Computed values

* rhombohedral AuScO2 [R-3m]: r²SCAN static dielectric constant 13.6